## third transition state for cleavage of the Si–O bond in the SiO2 cluster model SiF3-OSiH3 by NH2O⁻ in aqueous solution, 3 further explicit waters, etchant at 1 mol/L, associative path; at this point: Si-N breaks
B3LYP-D4/C-PCM results
Si-O bond distance (bond to the leaving group): 1.666 Å
absolute value of the imaginary frequency: 77 cm^-1

## first transition state in the aqueous cleavage of the Si-O bond of SiF-O at a corner of the cage Si4O6, whose other corners bear H (a cluster model of SiO2) by OH⁻, 3 further explicit waters, etchant at 1 mol/L, associative path; at this point: Si-O forms and H transfer
B3LYP-D4/C-PCM results
Si-O bond distance (bond to the leaving group): 1.641 Å
absolute value of the imaginary frequency: 68 cm^-1
internuclear distance of the nascent Si–O bond: 2.895 Å
∠(incoming group···central atom–leaving group): 75 deg

## the intermediate in the aqueous cleavage of the Si-O bond of Si(OH)3-OGa(OH)2(H2O) (a cluster model of a silicate of Ga) by H3PO4, 3 further explicit waters, etchant at 1 mol/L, associative path; at this point: adduct
B3LYP-D4/C-PCM results
Si-O bond distance (bond to the leaving group): 1.915 Å

## the transition state of the gas-phase reaction CH3CH2OH + Si(NH2)4 → NH3 + Si(NH2)3(OCH2CH3), singlet path; second reactant: a molecular model of an amino group; surface modeled: silicon nitride
ωB97X-D3(BJ) results
distance between the Si and O atoms of the bond being made: 2.13 Å
MBO(Si···O) for the bond being formed: 0.48

## first intermediate in the aqueous cleavage of the Si-O bond of SiF3-OGe(OH)3 (a cluster model of SiGe's oxide) by water, 3 further explicit waters, in pure water, associative path; at this point: adduct
B3LYP-D4/C-PCM results
Si-O bond distance (bond to the leaving group): 1.631 Å

## intermediate in the aqueous cleavage of the Si-O bond of Si(CH3)2(OH)-OH (a cluster model of a low-k organosilicate) by F⁻, 3 further explicit waters, etchant at 1 mol/L, associative path; at this point: adduct
B3LYP-D4/C-PCM results
Si-O bond distance (bond to the leaving group): 1.720 Å
new Si–F bond length: 1.807 Å
angle between the newly formed bond and the leaving-group bond: 87 deg

## the first transition state in the aqueous cleavage of the Si-O bond of SiH(OSiH3)2-OSiH3 (a cluster model of hydrogen silsesquioxane) by H3PO4, 3 further explicit waters, etchant at 1 mol/L, associative path; at this point: Si-O forms
B3LYP-D4/C-PCM results
Si-O bond distance (bond to the leaving group): 1.664 Å
absolute value of the imaginary frequency: 79 cm^-1
internuclear distance of the nascent Si–O bond: 2.228 Å
∠(incoming group···central atom–leaving group): 84 deg

## second TS in the Si-O bond-breaking reaction of the SiO2 model cluster Si(OSiH3)2(OH)-OSiH3 with H2PO4⁻(aq), 3 further explicit waters, etchant at 1 mol/L, associative path; at this point: Si-O breaks and H transfer
B3LYP-D4/C-PCM results
Si-O bond distance (bond to the leaving group): 1.896 Å
absolute value of the imaginary frequency: 688 cm^-1

## intermediate in the aqueous cleavage of the Si-O bond of Si(OH)2-O in the ring Si(OH)2O(SiH2O) (a cluster model of strained SiO2) by F⁻, 3 further explicit waters, etchant at 1 mol/L, associative path; at this point: adduct
B3LYP-D4/C-PCM results
Si-O bond distance (bond to the leaving group): 1.867 Å
new Si–F bond length: 1.698 Å
angle between the newly formed bond and the leaving-group bond: 172 deg

## gas-phase reaction Si(OCH3)3(CH2CH2CH3) + Si(O)(OSiH3)2 → Si(OCH3)(OSiH3)2(OSi(OCH3)2(CH2CH2CH3)), second reactant: a molecular model of a silanone, which is an Si=O; surface modeled: silica
ωB97X-D3(BJ) results
distance in the product between the formerly bonded Si and O atoms: 3.73 Å
Si–O Mayer bond order in the product (broken bond): 0.00
distance between the newly bonded Si and O atoms in the product: 1.63 Å
Hirshfeld charge on the less positive Si at the reaction site in the product: 0.53 e
Hirshfeld charge on the more positive Si at the reaction site in the product: 0.60 e

## the transition state of the gas-phase reaction H2O + Si(NH2)(OSiH3)3 → NH3 + Si(OH)(OSiH3)3, singlet path; second reactant: a molecular model of an amino group on oxide; surface modeled: silicon oxynitride
ωB97X-D3(BJ) results
distance between the Si and O atoms of the bond being made: 2.30 Å
MBO(Si···O) for the bond being formed: 0.26

## second TS in the Si-O bond-breaking reaction of the SiO2 model cluster Si(OSiH3)F2-OSiH3 with H2PO4⁻(aq), 3 further explicit waters, etchant at 1 mol/L, associative path; at this point: Si-O forms
B3LYP-D4/C-PCM results
Si-O bond distance (bond to the leaving group): 1.705 Å
absolute value of the imaginary frequency: 69 cm^-1
internuclear distance of the nascent Si–O bond: 2.846 Å
∠(incoming group···central atom–leaving group): 78 deg

## second transition state in the aqueous cleavage of the Si-O bond of Si(OSiH3)2F-OSiH3 (a cluster model of SiO2) by H2O2 (keeping its O-O bond), 3 further explicit waters, etchant at 1 mol/L, associative path; at this point: H transfer
B3LYP-D4/C-PCM results
Si-O bond distance (bond to the leaving group): 1.832 Å
absolute value of the imaginary frequency: 372 cm^-1

## the intermediate in the aqueous cleavage of the Si-O bond of Si(OH)-O at a corner of the cage Si4O6, whose other corners bear H (a cluster model of SiO2) by HF2⁻, 3 further explicit waters, etchant at 1 mol/L, associative path; at this point: adduct
B3LYP-D4/C-PCM results
Si-O bond distance (bond to the leaving group): 1.854 Å
new Si–F bond length: 1.688 Å
angle between the newly formed bond and the leaving-group bond: 174 deg

## aqueous Si–O cleavage intermediate of Si(OSiH3)2Cl-OSiH3 (cluster model for SiO2) with H3PO4 as the attacking reagent, 3 further explicit waters, etchant at 1 mol/L, associative path; at this point: adduct
B3LYP-D4/C-PCM results
Si-O bond distance (bond to the leaving group): 1.654 Å

## the first transition state in the aqueous cleavage of the Si-O bond of SiF2-O in the ring SiF2O(SiH2O)4 (a cluster model of SiO2) by H3PO4, 3 further explicit waters, etchant at 1 mol/L, associative path; at this point: Si-O forms
B3LYP-D4/C-PCM results
Si-O bond distance (bond to the leaving group): 1.610 Å
absolute value of the imaginary frequency: 132 cm^-1
internuclear distance of the nascent Si–O bond: 2.222 Å
∠(incoming group···central atom–leaving group): 84 deg

## the third transition state in the aqueous cleavage of the Si-O bond of Si(OSiH3)2(OH)-OH (a cluster model of SiO2) by HF2⁻, 3 further explicit waters, etchant at 1 mol/L, associative path; at this point: Si-O breaks
B3LYP-D4/C-PCM results
Si-O bond distance (bond to the leaving group): 2.176 Å
absolute value of the imaginary frequency: 85 cm^-1

## second intermediate in the aqueous cleavage of the Si-O bond of Si(CH3)(OH)2-OSiH3 (a cluster model of a low-k organosilicate) by water (helped by H2SO4), 3 further explicit waters, etchant at 1 mol/L, its parts already together, associative path; at this point: adduct
B3LYP-D4/C-PCM results
Si-O bond distance (bond to the leaving group): 1.942 Å

## aqueous SiF2-O in the ring SiF2O(SiH2O)2, bond at the dash intact, prior to any attack
B3LYP-D4/C-PCM results
Si-O bond distance (bond to the leaving group): 1.611 Å

## fourth transition state in the aqueous cleavage of the Si-O bond of SiF3-OSi(OH)3 (a cluster model of SiO2) by HF with acetic acid, 3 further explicit waters, etchant at 1 mol/L, its parts already together, associative path; at this point: Si-O breaks
B3LYP-D4/C-PCM results
Si-O bond distance (bond to the leaving group): 3.124 Å
absolute value of the imaginary frequency: 42 cm^-1

## second transition state in the aqueous cleavage of the Si-O bond of Si(OSiH3)F2-OSiH3 (a cluster model of SiO2) by F⁻ with NH4⁺, 3 further explicit waters, etchant at 1 mol/L, its parts already together, associative path; at this point: Si-O forms
B3LYP-D4/C-PCM results
Si-O bond distance (bond to the leaving group): 1.700 Å
absolute value of the imaginary frequency: 74 cm^-1
internuclear distance of the nascent Si–O bond: 2.685 Å
∠(incoming group···central atom–leaving group): 78 deg

## third transition state in the aqueous cleavage of the Si-O bond of SiF2-O in the ring SiF2O(SiH2O)4 (a cluster model of SiO2) by HF2⁻, 3 further explicit waters, etchant at 1 mol/L, associative path; at this point: H transfer
B3LYP-D4/C-PCM results
Si-O bond distance (bond to the leaving group): 1.869 Å
absolute value of the imaginary frequency: 558 cm^-1

## second transition state in the aqueous cleavage of the Si-O bond of Si(OH)2(O⁻)-OSiH3 (a cluster model of SiO2 in an alkali) by H3PO4, 3 further explicit waters, etchant at 1 mol/L, associative path; at this point: Si-O breaks and H transfer
B3LYP-D4/C-PCM results
Si-O bond distance (bond to the leaving group): 1.908 Å
absolute value of the imaginary frequency: 680 cm^-1

## intermediate species in Si–O bond rupture via F⁻ attack on Si(OH)2F-OSiH3 (a molecular model of SiO2) in aqueous medium, 3 further explicit waters, etchant at 1 mol/L, associative path; at this point: adduct
B3LYP-D4/C-PCM results
Si-O bond distance (bond to the leaving group): 1.666 Å